Calculations on a MgSc₂Ni(110) slab (P4/mmm, tetragonal) (6.8 Å film) with PET-OMat-S (machine-learned potential) yield an E_surf of 1.0 J m⁻².
With LDA, we obtain for a Rh₄Zn₃Sb(100) slab (I4/mmm, tetragonal) (6.5 Å film) (remark: doubtful: it includes the strain energy of another functional's geometry) an E_surf of 2.0 J m⁻².